crystal; case; functional; length of the new Ga-Ge bond in the product [Å]; length of the new Ga-H bond in the product [Å]
H-saturated Si(001)-(2×1) surface; reaction GaCH3(g) + H* → GaH(CH3)* (insertion in a surface bond) at a surface Ge atom next to Ge, 2.36 nm² cell; r2SCAN+rVV10; 2.43; 1.56